{"compound": "Sc4SbAs2Se", "space_group": "P2/m, monoclinic", "method": "r²SCAN", "DOS at EF with SOC [per eV per atom]": 0.27}
{"compound": "Pt4NiFe3", "space_group": "Pmma, orthorhombic", "method": "r²SCAN", "DOS at EF with SOC [per eV per atom]": 0.51, "cohesive energy per atom with spin-orbit coupling (SOC) [eV atom⁻¹]": 5.16}
{"compound": "BiAg5O5", "space_group": "C2/m, monoclinic", "method": "r²SCAN", "DOS at EF with SOC [per eV per atom]": 0.23}
{"compound": "Sn3Au4MgBa2", "space_group": "P-4m2, tetragonal", "method": "r²SCAN", "DOS at EF with SOC [per eV per atom]": 0.40}
{"compound": "AuNb2Ta6", "space_group": "C2/m, monoclinic", "method": "r²SCAN", "DOS at EF with SOC [per eV per atom]": 0.78}
{"compound": "Zn5Ir6Ti", "space_group": "Immm, orthorhombic", "method": "r²SCAN", "DOS at EF with SOC [per eV per atom]": 0.41, "cohesive energy per atom with spin-orbit coupling (SOC) [eV atom⁻¹]": 4.58}
{"compound": "Cu7O20Te2S2", "space_group": "P-1, triclinic", "method": "r²SCAN", "DOS at EF with SOC [per eV per atom]": 0.19}
{"compound": "PuPaNa2Te4", "space_group": "P2/m, monoclinic", "method": "r²SCAN+rVV10", "DOS at EF with SOC [per eV per atom]": 0.69}
{"compound": "FeNi2Ir", "space_group": "P4/mmm", "method": "r²SCAN", "DOS at EF with SOC [per eV per atom]": 0.59, "cohesive energy per atom with spin-orbit coupling (SOC) [eV atom⁻¹]": 5.15}
{"compound": "AuTi3O", "space_group": "Pm-3m, cubic", "method": "r²SCAN", "DOS at EF with SOC [per eV per atom]": 0.67}
{"compound": "YSc6Hf2", "space_group": "P-6m2", "method": "r²SCAN", "DOS at EF with SOC [per eV per atom]": 0.74, "cohesive energy per atom with spin-orbit coupling (SOC) [eV atom⁻¹]": 4.40}
{"compound": "BiAu2BaP", "space_group": "P2_1/m, monoclinic", "method": "r²SCAN+rVV10", "DOS at EF with SOC [per eV per atom]": 0.21}
{"compound": "AuAgSbTe3", "space_group": "P2_1/m, monoclinic", "method": "r²SCAN+rVV10", "DOS at EF with SOC [per eV per atom]": 0.38}
{"compound": "GaFe3Ta2", "space_group": "P6_3/mmc, hexagonal", "method": "r²SCAN", "DOS at EF with SOC [per eV per atom]": 0.64}
{"compound": "Ca2PbOsO6", "space_group": "R3", "method": "r²SCAN", "DOS at EF with SOC [per eV per atom]": 0.34}
{"compound": "Ni2TaSe6", "space_group": "C2/m, monoclinic", "method": "r²SCAN+rVV10", "DOS at EF with SOC [per eV per atom]": 0.37}